Calculations on the Y2Pt(100) surface [Pnma, No. 62] (top layer Y, then Y and Pt) with DFT-r2SCAN yield a surface energy γ of 1.27 J m⁻².

With DFT-r2SCAN, we obtain for the Ca6TaO8(110) surface [Fm-3m, No. 225] (top layer a half-occupied layer of Ca, then 2 O) a surface energy γ of 0.76 J m⁻².